DFT results

crystal	symmetry	case	functional	remark	work function [eV]
Mo3Ru3Co	R3m	(11-20) surface, 6.7 Å film	PBEsol	-	4.26
AgCuSn	-	thin (001)-oriented layer, about 13 Å thick, with indium in place of the outermost tin	PBEsol	doubtful	4.15